Simulation summary

## orthorhombic Be$_3$In$_2$O$_4$ (C222$_1$)
r2SCAN results
ρ: 5.27 g/cc
energy relative to the most stable decomposition products: 206 meV per atom
atomisation energy per atom: 5.19 eV atom⁻¹
density of states at the Fermi level: 0.13 per eV per atom